Li3Rh3Pd2In2(10-17) surface [R-3m]; r2SCAN meta-GGA; γ_surf: 1.45 J/m2
SnCl4(102) surface [P21/c]; r²SCAN+rVV10; γ_surf: 0.11 J/m2
Hg8Cd7PdO16(001) surface [P-1]; r2SCAN meta-GGA; γ_surf: 0.50 J/m2
TbFeAl2(041) surface [Cmcm]; r2SCAN meta-GGA; γ_surf: 1.43 J/m2